Simulation summary

KMnTiS3 (P-1, triclinic) by r²SCAN => computed band gap 0.29 eV
Rb8CmO6 (P-1, triclinic) by HSE06 => computed band gap 1.69 eV
Cs2KLuI6 (Fm-3m) by HSE06 => computed band gap 4.55 eV
TlHgRhF6 (P312, trigonal) by HSE06 => computed band gap 3.40 eV